AK13 gives CrAlH6 (#148) (remark: doubtful) a hole mass (harmonic mean over directions) of 5.663 m_e.

PET-OMat-S+D3(BJ) (machine-learned potential) gives 2H β-GaSe (uniaxial strain ε = +0.75% along [1$\bar{1}$00]) an energy relative to the unstrained cell of 0.360 meV/atom and a uniaxial stress, positive in tension of 0.616 GPa.